r2SCAN+rVV10 gives gallium sesquitelluride in No. 9 a formation energy of -0.38 eV atom⁻¹. Experimentally, Ga2Te3 (F-43m) has a formation enthalpy of -199 kJ/mol (298 K, calorimetry).